Computed values

HSE06 gives Ca_Y in bixbyite yttrium(III) oxide (charge 0, spin 1/2, on the Y site with 6 O at a mean 2.28 Å, about C1 symmetry, nucleus: Y with 6 O at 2.17 to 2.53 Å, 2.53 Å from the atom with the most spin) (remark: a lower, rearranged state exists; the isotropic part lacks core polarization) an yttrium-89 principal hyperfine coupling closest to zero of 4.45 MHz, an yttrium-89 principal hyperfine coupling of intermediate magnitude of 10.3 MHz and a ⁸⁹Y principal hyperfine coupling constant (largest in magnitude) of 10.5 MHz.

PBEsol on HSE06 geometries predicts that Ni on Ti's site in rutile TiO2 (space group P42/mnm) (charge +1, spin 1/2, about C1 symmetry, nucleus: Ni with 6 O at 1.85 to 1.89 Å, part of the defect, 1.85 Å from the atom with the most spin) (remark: this charge is never the stable one; the ground state is unsure) has a Voronoi spin population of the atom of 0.053 electrons.

PBEsol on HSE06 geometries gives Cd_Ge in rutile germanium oxide (space group P4_2/mnm) (charge -1, spin 1/2, about D2h symmetry, nucleus: O with 2 Ge at 1.83 to 1.85 Å and 1 Cd at 2.07 Å, 2.07 Å from the atom with the most spin, mean of 4 alike) an isotropic part of the ¹⁷O hyperfine tensor of -27.9 MHz, an electron–nuclear dipolar coupling constant T for ¹⁷O (A∥ = A_iso + 2T) of -25.7 MHz, a quadrupolar coupling constant χ of oxygen-17 of 8.05 MHz and a Voronoi spin population of the atom of 0.156 electrons.

rev-vdW-DF2//r²SCAN+rVV10 predicts that the etch step (*O)2SiF2 + HF(g) + NH3(g) → (*O)SiF3 + *OH + NH3(g) (HF breaking the Si-O back bond, with NH3 as the proton's relay; once the site has reacted with 1 HF) on amorphous SiO2 with 4.1 F per nm² (at the Si that starts bonded to F at 1.56, F at 1.57, O at 1.60 and O at 1.60 Å, whose 1.60 Å bond breaks, 1.45 nm² cell) (remark: r2SCAN+rVV10 missed its lab check on barriers; one patch of a glass that a learned potential made; one site of one small amorphous model; the surface is metastable, as it has a lower form) has an ETS − E_intermediate of 0.28 eV, a barrier height relative to the separated reactants of -1.04 eV, a reverse activation barrier measured from an intermediate state of 0.43 eV and a maximum energy increase from any state to any later state along the reaction path, counting desorption of 0.84 eV.

r²SCAN molecular dynamics predicts that the recoil ejection of N from the surface of initially bare Cu(111), then modified (added N: 6.1 per nm²) (kick along the outward normal to the N atom, which has 4 N-Cu bonds to the surface and lies 0.16 Å below the highest atom, 0.66 nm² cell at 0 K, one trajectory after a recoil of 6.124 eV) has an attractive force drawing N back to the surface after 5.98 fs of 2.72 eV/Å, an attractive force drawing N back to the surface after 12.76 fs of 3.62 eV/Å, an attractive force drawing N back to the surface after 19.92 fs of 3.09 eV/Å, an attractive force drawing N back to the surface after 31.91 fs of 0.86 eV/Å, an attractive force drawing N back to the surface after 47.44 fs of 0.51 eV/Å and an attractive force drawing N back to the surface after 64.29 fs of 0.31 eV/Å.

PBEsol on r²SCAN geometries gives the recoil ejection of GaF from the surface of initially bare amorphous InGaZnO4 surface with O replaced by 2 F (3.4 per nm²) (kick along the outward normal to the group GaF as a whole with ligands that it shared with its neighbours, which has 2 Ga-O, 2 Ga-F and 1 F-Zn bonds to the surface and whose Ga lies 1.52 Å below the highest atom, 1.16 nm² cell at 0 K) (remark: not checked against measurements; a learned potential made the glass) a frozen-geometry removal energy E_rem of neutral GaF of 9.40 eV.

TASK on r²SCAN geometries gives Zn2SnO4 (P4122) with 6.25% of the Sn atoms replaced by Ce (7.7×10²⁰ cm⁻³) (periodic array of neutral dopants, at the undoped r2SCAN lattice, no spin-orbit coupling) (remark: not checked against measurements) a calculated first moment of the lowest in-gap impurity band above the VBM of 2.43 eV, a calculated E_min(IB) − E_VBM for the lowest in-gap impurity band of 2.43 eV, a calculated maximum energy of the lowest defect band in the gap above the valence band edge of 2.43 eV, a filling fraction of the lowest-lying in-gap impurity band of 0.0 %, a share on Ce of the lowest impurity band in the gap of 100 % and a fraction on the neighbours of Ce of the lowest impurity band in the gap of 0.0 %.

r²SCAN+rVV10 predicts that initially bare Si(100), with buckled dimers (p(2×2)), after adsorbing 0.8 S per nm² (1.18 nm² cell) has a mean net atomic charge (Bader) of added S with 2 Si neighbours of -1.26 e and an average S–Si bond length of added S bonded to 2 Si of 2.169 angstrom.

rev-vdW-DF2 predicts that a 3-atom Re cluster on hydroxylated monoclinic HfO2(-111), with 2.3 terminal OH and 2.3 bridging OH per nm² (lowest form found, including any reaction with the surface) (remark: the same calculation in r2SCAN+rVV10 missed its lab check; may include a change of the surface itself; it reacts with the surface, and a lower structure may well be missing) has a cluster binding energy per atom vs. separated adatoms on the surface (positive = bound) of 2.59 eV.

RPBE predicts that B migration by the interstitial mechanism in Ni (space group Fm-3m) (ferromagnetic, at the highest saddle for diffusion in three dimensions, B next to 6 Ni) (remark: rough, from a coarse k-mesh) has a relaxation volume of 10.4 Å³.

r²SCAN-D4/SMD//B3LYP-D4 with 12 explicit outer waters predicts that the reaction [La(H2O)9]³⁺ + C10H12N2O8⁴⁻ = [La(C10H12N2O8)(H2O)3]⁻ + 6 H2O in water (ligand, in any protonation state: ethylenediaminetetraacetate) (remark: the same calculation in ωB97M-V/SMD missed its lab check; the method's mean absolute error on like measurements is 2.9 log units) has a log10 of the stability constant at 25 °C of 30.0.

PBEsol ΔSCF on r²SCAN geometries gives V_S in zincblende zinc(II) sulfide (charge +2, atom: Zn with 3 S at 2.25 Å, 2.9 Å from the defect) (remark: such values missed their lab check, which had only other elements) a Zn 2p binding energy shift with respect to the pristine bulk of 1.29 eV.

harmonic transition-state theory on r²SCAN+rVV10//rev-vdW-DF2 predicts that the elementary step IrCl(CO)3* → IrCl(CO)2* + CO* on Ir(111) at an Al precoverage of 11.6 nm⁻² (1.03 nm² cell) (remark: the same calculation in rev-vdW-DF2 missed its lab check on clean surfaces' barriers; the search may have missed a lower arrangement of the layer; the path may rise further; only an estimate, as no saddle converged; may be too fast, as any rise to the separated fragments isn't counted; further bonds break past the saddle) has a log10 of the reactive sticking coefficient at 300 °C of -4.5.

PBE0-D3(BJ)//ωB97X-D3(BJ) predicts that gaseous RuCl3F (remark: a ground state's spin is unsure) has a spin-splitting energy E(S = 1) − E(S = 0) of 8.1 kJ/mol and an energy of the quintet relative to the singlet of -6.2 kJ/mol.

DD-PBE0 on HSE06 geometries gives a nearest-neighbor V_Ge–N_Ge pair in germanium-I (at the measured lattice, charge -2, spin 1/2, about Cs symmetry, nucleus: Ge with 4 Ge at 2.46 to 2.53 Å, 2.53 Å from the atom with the most spin, mean of 2 alike) (remark: probably depends on the cell's size; sensitive to the k-mesh; the isotropic part lacks core polarization) an isotropic ⁷³Ge hyperfine constant of -25.0 MHz and a ⁷³Ge anisotropic hf coupling A_aniso (A∥ = A_iso + 2A_aniso) of -3.14 MHz.

HSE06 predicts that an O vacancy with added N near the interface of amorphous SiO2 on amorphous InGaZnO4 (0.3 Å into the amorphous SiO2 from interface 1) (remark: one site in one model; shallow levels aren't counted; the passivant doesn't stay bonded at the defect; includes a wider rearrangement of the stack; a more oxidized form may be more stable; its depth differs with its charge) has a stable defect charge at EF − EV = 0, with EV that of a-InGaZnO4 of 5 e.